Simulation summary

1. gas-phase dissociative ionization e⁻ + FeCp(SiH3)(CO) → FeCp(CO) + SiH3⁺ + 2 e⁻: PBE0-D3(BJ)//ωB97X-D3(BJ) (remark: not checked against measurements) thermochemical threshold at 0 K 10.12 eV
2. solid Ni(C7H14NS2)2 (C7H14NS2 has SMILES CCCCN(CC)C(=S)[S-]), crystal of discrete molecules packed in P21/c, 2 f.u. in the primitive cell: rev-vdW-DF2 crystal density 1.465 g cm⁻³, lattice constant along the unique axis 8.340 Å, wavenumber of the softest optical mode at Γ 24 1/cm
3. TiN(111) with a complete O monolayer at the would-be N positions and 1/3 ML of H bound to O, C atom (in C4H12N, which has no bond to the surface; bonded to 3 H and C) of reacted BuNH2 (turned into C4H12N (with H from the slab, with no bond to the surface)), surface coverage 1.08 nm⁻²: RPBE ΔSCF on r2SCAN+rVV10 geometries (remark: its lab check passed, but had no case like this; an idealized termination; other products may be lower; the hole is probably overscreened in this small cell; a charge-transfer final state, so the main line may lie higher) BE(C 1s) relative to the Fermi edge with single-line experimental calibration 286.13 eV
4. gaseous Si(OEt), name: ethoxosilicon: ωB97M-V//ωB97X-D3(BJ) Si 3p component of the MO emptied upon vertical ionization 91 %, O 2p component of the MO emptied upon vertical ionization 4 %, r_rms of the orbital vacated on vertical ionisation 1.7 Å
5. amorphous In-Ga-Zn oxide (In:Ga:Zn = 5:1:3), In atom (bonded to 5 O and 1 H; to 6 O without the defect; 2.16 Å from the defect) at an O vacancy holding two H (charge +2; as one H on metal and a hydroxyl; the missing O was bonded to 3 In and 1 Zn; nearest metals In at 2.0 Å, In at 2.5 Å, In at 2.6 Å, Zn at 2.6 Å and In at 3.6 Å): HSE06 on r2SCAN geometries (remark: such values missed their lab check, which had only other elements; a learned potential made the glass) C_Q(¹¹⁵In) 198 MHz
6. ruthenium [P6_3/mmc], cleavage along a (0001) plane decorated with C interstitials, C coverage 3.95 atoms nm⁻² or 1 per 4 primitive 1×1 cells, no net cell charge, cleavage through a 2.13 Å interlayer gap: r2SCAN traction at a rigid opening displacement of 2.2 Å 5.21 GPa
7. [Zn(OH)3(H2O)]⁻ = [Zn(OH)4]²⁻ + H⁺ (aqueous): ωB97M-V/SMD//B3LYP-D4 with 12 explicit outer waters plus a DLPNO-CCSD(T) correction found without them (remark: the same calculation in ωB97M-V/SMD missed its lab check; the method's mean absolute error on like measurements is 1.9 log units) acid dissociation constant (pKa) at 25 °C 13.0
8. the reaction SiH2F* → SiH2* + F* on Si-terminated NbSi2(10-12): harmonic transition-state theory on optB88-vdW//rev-vdW-DF2 (remark: the same calculation in rev-vdW-DF2 missed its lab check on barriers; the surface itself rearranges) log₁₀ of the forward rate constant kf (s⁻¹) at 200 °C 9.2, log₁₀ of the forward rate constant kf (s⁻¹) at 300 °C 9.8, log₁₀ of the forward rate constant kf (s⁻¹) at 400 °C 10.2, lg(k_rev/s⁻¹) at 300 °C, site-normalised, unit coverages 9.7